{"compound": "GaAlZn4Ag2O8", "space_group": "#38", "method": "PBEsol", "remark": "doubtful: it relaxed to a cell whose proportions differ from the given one's by over 8%", "average volume per atom [Å³ per atom]": 12.3}
{"compound": "Al2Ga2YLa", "space_group": "#164", "method": "rMS-RPBEl", "remark": "doubtful: it includes the strain energy of another functional's geometry", "heat of formation [eV atom⁻¹]": -0.61}